Q: What does SOGGA give for orthorhombic ordered Cd0.2Zn0.8S [Imm2, no. 44]?
A: The directional harmonic mean hole mass ⟨1/m_h*⟩⁻¹ is 0.387 mₑ.

Q: What does PBEsol give for Ga_i× in orthorhombic Ga2Sc5Si [Fmmm, no. 69] (32 atoms per supercell) (remark: doubtful: it relaxed to a cell whose proportions differ from the given one's by over 8%)?
A: The electronic density of states near the Fermi level (within about 0.4 eV) is 0.962 states/eV per atom.